When Al(CH3)3* on Al/Co-terminated CoAl(110) precovered with 3.3 PF3/nm² (supercell area of 0.91 nm²) is calculated with RPBE//rev-vdW-DF2 (remark: the same calculation in rev-vdW-DF2 missed its lab check on clean surfaces; it may split as it lands), the E_ads (negative if bound) is 0.94 eV.
When the etch step (*Si)3SiCl + H2O(g) → (*Si)2SiCl(OH) + *SiH (H2O breaking the Si-Si back bond) on Cl-terminated Si(111) (one Cl per surface Si atom) (cell area 1.15 nm²) is calculated with HSE06-D3(BJ)//r2SCAN+rVV10 with a ωB97M-V cluster correction (remark: r2SCAN+rVV10 missed its lab check on barriers), the Ea (from the adsorbed state) is 2.38 eV, the ΔETS vs. isolated reactants is 2.28 eV, the reverse barrier height is 1.92 eV and the overall energy barrier (largest rise from any state to a later one) is 2.38 eV.
We ran rev-vdW-DF2 on Al(CH3)2 adsorbed on Al-terminated γ-TiAl(110) precovered with 19.0 Ti per nm² (1.37 nm² cell) (remark: the surface itself rearranges; the layer rearranges into a lower form than its reference; an adsorbed state may be short-lived) and found that its nearest surface Ti distance from adsorbate Al is 2.64 Å, its nearest surface Ti distance from adsorbate C is 2.32 Å, its nearest surface Ti distance from adsorbate H is 2.13 Å, its maximum Al–C bond distance in the adsorbate is 2.39 Å and its maximum C–H bond distance in the adsorbate is 1.13 Å.
When a complex of germanium on the aluminum site and a nitrogen self-interstitial in w-AlN (charge -1, spin 1/2, about Cs symmetry, nucleus: Al with 4 N at 1.87 to 1.89 Å, 3.21 Å from the atom with the most spin, mean of 2 alike) is calculated with hybrid DFT (HSE06) (remark: this charge is never the stable one; the isotropic part lacks core polarization), the ²⁷Al isotropic hyperfine coupling constant is 8.21 MHz and the axial part b of the aluminum-27 hyperfine interaction (A∥ = A_iso + 2b) is 1.34 MHz.
We ran DFT (PBEsol) on polar orthorhombic (Pca21) ZrO2 with Y on 12.5% of the cation sites and compensating vacancies on 3.12% of the O sites (clamped to the polar phase's (111) plane at 0% biaxial strain, in its own lowest orientation, one quasi-random Zr28Y4O62 cell) (remark: not checked against measurements) and found that its smallest pseudocubic lattice constant is 5.095 Å, its middle pseudocubic lattice parameter is 5.147 Å and its longest pseudocubic axis is 5.265 Å.
We ran hybrid DFT (HSE06) on cobalt on the titanium site in anatase TiO2 (charge -1, spin 2, about Cs symmetry, nucleus: O with 1 Co at 1.88 Å and 2 Ti at 1.92 to 1.97 Å, 1.88 Å from the atom with the most spin) and found that its ¹⁷O isotropic hyperfine coupling constant is -20.0 MHz, its ¹⁷O dipolar hyperfine coupling T (A∥ = a_iso + 2T) is -3.33 MHz, its ¹⁷O CQ is -2.31 MHz, its quadrupole asymmetry parameter is 0.25, its N↑ − N↓ in the atom's Voronoi cell is 0.172 electrons and its s-projected spin magnetization within the atom's PAW sphere is 0.010 electrons.
We ran DFT (r2SCAN) on an H atom (neighbours In at 1.91 Å (which has 6 O), In at 1.98 Å (5 O); nearest O at 2.51 and 2.57 Å) at interstitial H (charge -1; as H on metal; nearest metals In at 1.9 Å, In at 2.0 Å, In at 2.8 Å, In at 3.3 Å and In at 3.6 Å) in amorphous In2O3 (remark: such values missed their lab check, which had only other elements; a learned potential made the glass; usually not the lowest form at this charge) and found that its ²H quadrupole coupling constant C_Q is 0.037 MHz and its η (EFG) is 0.64.
When Se-doped InAlP2 (P4̅m2), 3.12% Se_P, 6.8×10²⁰ cm⁻³ (ordered-alloy model without spin-orbit coupling, periodic arrangement of neutral dopant atoms, undoped bulk r2SCAN cell dimensions) is calculated with HSE06 on r2SCAN geometries (remark: not checked against measurements), the free-electron count per dopant is 1 and the calculated undoped band-gap energy Eg0 is 2.267 eV.
We ran PBE0-D3(BJ)/SMD//B3LYP-D4 on the aqueous oxidation of the Si-Si bond of Si(SiH3)2F-SiH3 (a cluster model of silicon) by H2SO5 (3 further explicit waters, etchant at 1 mol/L, its parts already together, multistep oxidation) (remark: this method missed its lab check; the vibrations don't confirm a saddle) and found that its Gibbs free energy of the first transition state (Si-O bond formation and H transfer) relative to the separated reactants at 25 °C is 91.0 kJ mol⁻¹.
When Cd on Ga's site next to Mg on Ga's site in zinc-blende GaP in F-43m (in its lowest form at each charge) is calculated with hybrid DFT (HSE06) (remark: not checked against measurements), the shift of the defect formation energy on -1.5% hydrostatic volume change, q = -1, Fermi level pinned at the valence band maximum is 133 meV, the shift of the defect formation energy on +1.5% hydrostatic volume change, q = -1, Fermi level pinned at the valence band maximum is -132 meV, the formation energy relative to the unstrained crystal at -2% biaxial strain in the (001) plane, most stable orientation, defect charge -1, Fermi energy at the valence band edge is -4 meV, the formation energy relative to the unstrained crystal at +2% biaxial strain in the (001) plane, most stable orientation, defect charge -1, Fermi energy at the valence band edge is -413 meV, the change in defect formation energy at -1% strain under uniaxial stress along [110] for charge state -1, most favorable orientation, Fermi level at the VBM is -84 meV and the change in defect formation energy at +1% strain under uniaxial stress along [110] for charge state -1, most favorable orientation, Fermi level at the VBM is -106 meV.
We ran DD-PBE0 on interstitial H in amorphous In-Ga oxide (In:Ga = 2:1) (180-atom sample no. 5, Fermi level at the conduction band minimum, against ½H2) (remark: a learned potential made the glass; not checked against measurements) and found that its E_form at the most stable site (OH beside 2 trapped e⁻, q = -1) is 0.12 eV.
When Au(100) slab, initially bare, with Cl surface coverage of 17.8 atoms per square nanometre (1.34 nm² supercell) is calculated with r2SCAN+rVV10 (remark: a lower structure may exist; a rebuilt layer, which a real surface needn't reach; this method missed its lab check on level shifts), the electron work function is 7.11 eV and the work function change relative to the unmodified surface is 1.98 eV.